| Formula | Case | Method | Remark | Result |
|---|---|---|---|---|
| substrate-free ZrO₂ film 8 cation layers thick, cut parallel to the (011) plane of the monoclinic P21/c crystal | -3% in-plane biaxial strain, unpassivated | PBEsol on r2SCAN+rVV10 geometries | not checked against measurements | surface formation energy (mean of both faces, relative to the equally strained crystal) 1.46 J/m²; energy relative to the unstrained bulk monoclinic (P21/c) phase 460.9 meV per cation; excess energy of the equally strained parent bulk over the zero-strain bulk monoclinic polymorph (P21/c) 54.1 meV per cation; vacuum-level difference ΔE_vac between the two sides (absolute value) 0.00 eV |
| substrate-free Hf₀.₅Zr₀.₅O₂ film 5 cation layers thick, cut parallel to the (111) plane of the monoclinic P21/c crystal | Hf and Zr ordered on alternate planes, 4 peroxide-forming O added to each side of the 49 Å² slab cell | LDA on r2SCAN+rVV10 geometries | not checked against measurements | surface formation energy (mean of both faces, relative to the crystal and free O2 at 0 K) 1.62 J/m²; E_rel w.r.t. monoclinic P21/c bulk and O₂(g) at 0 K 495.3 meV per cation; chemisorption energy per O from O₂ as a peroxo species on the bare film (negative when favoured) 0.032 eV; vacuum-level difference ΔE_vac between the two sides (absolute value) 0.12 eV |
| free-standing rock-salt (Fm-3m) MgO(100) slab with 5 cation layers | nothing adsorbed on either face | one-shot HSE06 on r2SCAN+rVV10 orbitals and geometries | not checked against measurements | surface formation energy (mean of both faces) 0.98 J/m²; energy relative to the bulk rock salt (Fm-3m) phase 214.3 meV per cation |
| a free-standing (-111) film of 10 cation layers cut from monoclinic (P21/c) HfO2 | bare | LDA on r2SCAN+rVV10 geometries | not checked against measurements | surface formation energy (mean of both faces) 1.40 J/m²; relative energy ΔE referenced to monoclinic P21/c bulk 189.7 meV per cation; vacuum-level difference ΔE_vac between the two sides (absolute value) 0.00 eV |